PBE run on Cu2Sb in P4/nmm, (001) surface, 12.3 Å film finished: average nearest-neighbor distance ⟨dNN⟩ = 2.612 Å, distance between the top and bottom atomic planes of the slab = 10.07 Å, min. internuclear distance = 2.528 Å
PET-OMat-S (machine-learned potential) run on monoclinic La2Y3LuO9 in Cm, neutral V_Y defect (site 2 of 3), 30-atom cell, from the pure elements finished: E_f = 12.2 eV
PBEsol run on monoclinic YSc2In3N6 in C2/m finished: lowest zone-center optical phonon frequency (negative if imaginary) = 118.9 cm^-1
MACE-MPA-0 (machine-learned potential) run on orthorhombic PdIr3Si8 in Cmmm finished: bulk modulus B = 177 GPa
PBE+D3(BJ) run on In2TeSe in R3m, sheet, 2 layers finished: cleavage energy = 0.3 J/m^2
SevenNet-l3i5 (machine-learned potential) run on cubic Sr2ZrTiO6 in Fm-3m finished: G_VRH = 86.23 GPa, E_VRH = 219.4 GPa, isotropic Poisson ratio (VRH) = 0.272, aggregate compressional wave velocity VP = 7.378 km/s, vt (polycrystal) = 4.128 km/s, θD from the mean sound velocity = 575.0 K
LDA run on monoclinic PbGeS3 in P2_1/c, nanosheet, 1 layer finished: calculated band gap Eg = 2.1 eV [observed: bulk PbGeS3 (monoclinic, P21/c): band gap = 2.57 eV]
PBE run on hexagonal dinickel phosphide in P-62m finished: DOS within ~0.4 eV of EF = 0.527 states/eV per atom
r²SCAN run on monoclinic magnesium metavanadate(010) in C2/m, 6.9 Å film finished: electron affinity χ = 4.9 eV
PBE run on θ-TaN in P-6m2, (11-20) surface, 7.4 Å film finished: specific surface energy = 3.1 J/m^2
TPSS run on rock-salt indium(III) arsenide in Fm-3m (remark: doubtful) finished: DOS within ~0.4 eV of EF = 0.507 states/eV per atom
PBEsol run on Bi2Sb2S3Te3, Mg_Bi defect in a sheet, 1 in 4 finished: cell parameter a = 3.963 Å, b lattice parameter = 7.160 Å, geometric thickness (center to center of the outermost atoms) = 7.247 Å, average nearest-neighbor distance at the 6-coordinate dopant site = 2.821 Å, relative change in area per atom = -2.826 %
PBEsol run on zinc-blende ZnS(110), 3.8 Å film finished: calculated band gap Eg = 2.8 eV [observed: bulk ZnS (sphalerite, F-43m): band gap = 3.54 eV (298 K)]
rSCAN run on orthorhombic BaSrTiSnO6 in Pmmm (remark: doubtful: it includes the strain energy of another functional's geometry) finished: energy relative to the composition-weighted average of Ba2TiSnO6 and Sr2TiSnO6 in their P4/mmm forms = 3.520 meV per atom
PBE run on orthorhombic VW2Ge2Si4 in Fmmm (remark: without LO-TO splitting) finished: top zone-centre optical mode = 401 cm^-1
PW91 run on Heusler TiCo2Mn(110), 6.2 Å film finished: workfunction = 4.5 eV